| formula | space group | theory | result |
|---|---|---|---|
| C12H12Br2Cl2CuN2 | P-1 | r2SCAN+rVV10 | nitrogen 2p occupation number per atom 3.4; band center ε_2p − E_VBM of occupied N states -5.74 eV; hydrogen 1s occupation number per atom 0.7; band center ε_1s − E_VBM of occupied H states -6.04 eV; copper 3d occupation number per atom 9.4; band center ε_3d − E_VBM of occupied Cu states -2.50 eV |
| Sc8RhZn2 | C2/m | r²SCAN | scandium 3d occupation number per atom 1.9; occupied Sc 3d band centre relative to E_F -1.47 eV; rhodium 4d occupation number per atom 8.4; occupied Rh 4d band centre relative to E_F -3.20 eV; zinc 3d occupation number per atom 9.9; occupied Zn 3d band centre relative to E_F -7.40 eV |
| La9Ru4In5 | I4/mmm | r²SCAN | lanthanum 5d occupation number per atom 2.2; occupied La 5d band centre relative to E_F -1.72 eV; lanthanum 4f occupation number per atom 0.2; occupied La 4f band centre relative to E_F -1.39 eV; ruthenium 4d occupation number per atom 7.3; occupied Ru 4d band centre relative to E_F -1.87 eV |
| MgAu3Al2 | P4/mmm | r²SCAN | gold 5d occupation number per atom 9.7; occupied Au 5d band centre relative to E_F -5.80 eV; aluminum 3p occupation number per atom 2.5; occupied Al 3p band centre relative to E_F -4.99 eV |
| In3Sn | C2/m | r²SCAN | indium 5s occupation number per atom 1.3; occupied In 5s band centre relative to E_F -4.48 eV; indium 5p occupation number per atom 1.7; occupied In 5p band centre relative to E_F -3.77 eV; tin 5s occupation number per atom 1.6; occupied Sn 5s band centre relative to E_F -6.44 eV |
| Rb4U3O8(AsO4)2 | P2_1/m | r²SCAN | rubidium 4p occupation number per atom 6.0; band center ε_4p − E_VBM of occupied Rb states -8.78 eV; uranium 6d occupation number per atom 1.7; band center ε_6d − E_VBM of occupied U states -3.26 eV; uranium 5f occupation number per atom 2.5; band center ε_5f − E_VBM of occupied U states -1.80 eV |
| LuBiO3 | R3c | r²SCAN | bismuth 6p occupation number per atom 1.4; band center ε_6p − E_VBM of occupied Bi states -3.36 eV; oxygen 2p occupation number per atom 5.0; band center ε_2p − E_VBM of occupied O states -2.18 eV |
| Hf6Si2B | P-62m | r²SCAN | hafnium 5d occupation number per atom 3.1; occupied Hf 5d band centre relative to E_F -1.74 eV; silicon 3p occupation number per atom 3.0; occupied Si 3p band centre relative to E_F -2.80 eV; boron 2p occupation number per atom 2.6; occupied B 2p band centre relative to E_F -2.37 eV |
| LiNH2SO3 | Pca2_1 | r²SCAN | oxygen 2p occupation number per atom 4.9; band center ε_2p − E_VBM of occupied O states -2.83 eV |
| Rb2Zn2F7 | Cmmm | r²SCAN | rubidium 4p occupation number per atom 6.0; occupied Rb 4p band centre relative to E_F -7.78 eV; zinc 3d occupation number per atom 9.8; occupied Zn 3d band centre relative to E_F -4.34 eV; fluorine 2p occupation number per atom 5.7; occupied F 2p band centre relative to E_F -2.17 eV |
| W3MoTe6Se2 | P-6m2 | r2SCAN+rVV10 | tellurium 5p occupation number per atom 4.1; band center ε_5p − E_VBM of occupied Te states -3.25 eV; selenium 4p occupation number per atom 4.3; band center ε_4p − E_VBM of occupied Se states -4.01 eV |
| HfNi12Ga3 | P4/mmm | r²SCAN | gallium 4p occupation number per atom 2.5; occupied Ga 4p band centre relative to E_F -4.33 eV |
| AgAuSn6 | R-3 | r²SCAN | tin 5p occupation number per atom 2.4; occupied Sn 5p band centre relative to E_F -3.15 eV |
| TlSrCrCl6 | P-31c | r2SCAN+U+rVV10 | thallium 6s occupation number per atom 2.0; band center ε_6s − E_VBM of occupied Tl states -2.93 eV; thallium 6p occupation number per atom 0.7; chromium 3d occupation number per atom 4.4; band center ε_3d − E_VBM of occupied Cr states -2.47 eV; chlorine 3p occupation number per atom 5.6 |
| Sr3AcMn2O8 | Amm2 | r2SCAN+U | oxygen 2p occupation number per atom 5.1; occupied O 2p band centre relative to E_F -3.44 eV |
| RbAgYF5 | C2/c | r²SCAN | rubidium 4p occupation number per atom 6.0; band center ε_4p − E_VBM of occupied Rb states -8.93 eV; silver 4d occupation number per atom 9.9; band center ε_4d − E_VBM of occupied Ag states -0.74 eV; yttrium 4d occupation number per atom 1.0; band center ε_4d − E_VBM of occupied Y states -4.04 eV |